We ran PBEsol+DMFT on Sn(Ti) in alpha-titanium(III) oxide (1 of 16 replaced) and found that its largest paramagnetic-state d-shell local moment at long times is 0.369 μ_B and its largest instantaneous d-shell magnetic moment is 1.409 μ_B. We ran PBEsol+DMFT on Al8Ru3FeNi4La4 in I-42m and found that its largest paramagnetic-state d-shell local moment at long times is 1.045 μ_B, its largest instantaneous d-shell magnetic moment is 1.962 μ_B and its quasiparticle mass enhancement is 1.339. We ran PBEsol+DMFT on a (100) thin film of MnCr5 (around 13 Å thick, {100} surface in the parent cubic setting, substitutional Mo on the outermost Cr sites) and found that its largest paramagnetic-state d-shell local moment at long times is 0.396 μ_B, its largest instantaneous d-shell magnetic moment is 2.010 μ_B and its quasiparticle mass enhancement is 1.264. We ran PBEsol+DMFT on Mn5FeCo4 in P4/mmm and found that its largest paramagnetic-state d-shell local moment at long times is 3.250 μ_B and its largest instantaneous d-shell magnetic moment is 3.478 μ_B.